Computed values

We ran HSE06 ΔSCF on r2SCAN+rVV10 geometries on a Si atom (in C4H12NSi; bonded to 2 H and N, and to O of the surface) of the adsorbed product of the step O-H* + SiH2(NEt2)2 → O-SiH2(NEt2)* + HNEt2 on (101) surface of α-cristobalite SiO2 with a single-silanol density of 4.9 nm⁻² (0.61 nm⁻² coverage) (remark: not checked against measurements; the product may have lower forms) and found that its core-level Si 2p3/2 binding-energy shift (relative to Si bonded to 2 H and 2 N in gaseous SiH2(NEt2)2) is 1.31 eV.